In2GaSb3 (space group Imm2), (010) surface, 20.3 Å film
functional: LAK
ionization energy: 4.59 eV

metacinnabar (HgS), (110) face, 4.2 Å film
functional: PBEsol+D3(BJ)
ionization energy: 5.59 eV
lab value: HgS (phase not stated): ionisation energy 5.9 eV (photoelectric threshold)

Bi3SbSe3Te3, sheet
functional: PBEsol
remark: doubtful
ionization energy: 5.70 eV

GaVS₄(110) slab (space group Cmcm), 5.6 Å film
functional: PBE
ionization energy: 4.63 eV